DFT results

Q: What does r2SCAN give for BaAl2P2 (space group No. 11)?
A: The computed bandgap energy is 0.29 eV.

Task: estimate the HSE06 result for BaUCl6 (space group No. 148).
Answer: computed bandgap energy 3.29 eV

Task: estimate the HSE06 result for Fr4Pd(PO4)2 (space group No. 2).
Answer: computed bandgap energy 3.95 eV

Task: estimate the HSE06 result for La2MgMoO6 (space group No. 2).
Answer: computed bandgap energy 1.79 eV

Q: What does HSE06 give for LiCaLaS3 (space group Pnma)?
A: The computed bandgap energy is 2.76 eV.

Task: estimate the r2SCAN result for Sr6Au2N3Cl (space group No. 164).
Answer: computed bandgap energy 0.88 eV

Task: estimate the HSE06 result for CsCdPuS3 (space group Cmcm).
Answer: computed bandgap energy 2.35 eV

Task: estimate the HSE06 result for BiCd2O2(PO4) (space group No. 36).
Answer: computed bandgap energy 4.18 eV